Calculated properties

DFT (r2SCAN) gives the (100) facet of MnCo<sub>2</sub>Al<sub>3</sub> intermetallic (P4/mmm) (terminated by 3 Al over MnCo<sub>2</sub>) a work function of 3.53 eV. DFT (r2SCAN) gives the (101) facet of calcium palladium antimonide (Ca<sub>2</sub>Pd<sub>2</sub>Sb) (C2/c) (terminated by Pd over Ca) a work function of 3.59 eV. DFT (r2SCAN) gives the (001) facet of SrPb intermetallic (Cmcm) (terminated by a half layer of SrPb over SrPb) a work function of 3.25 eV. DFT (r2SCAN) gives the (101) facet of yttrium platinum boride (YPt<sub>3</sub>B) (P4mm) (terminated by a half layer of YPt over B) a work function of 3.83 eV. r2SCAN+rVV10 gives the (010) surface of La4PSe3 (Cmmm) (ending in La over 2 Se) a work function of 2.40 eV. DFT (r2SCAN) gives the (001) facet of titanium indium nitride (Ti<sub>6</sub>In<sub>2</sub>N) (I4/mmm) (terminated by Ti over 2 In) a work function of 3.80 eV. DFT (r2SCAN) gives the (103) facet of barium cobalt germanide (BaCo<sub>2</sub>Ge<sub>2</sub>) (I4/mmm) (terminated by Co over Ge) a work function of 3.85 eV. DFT (r2SCAN) predicts that the (210) surface of NbVP (Pnma) (ending in P over Nb) has a work function of 4.31 eV.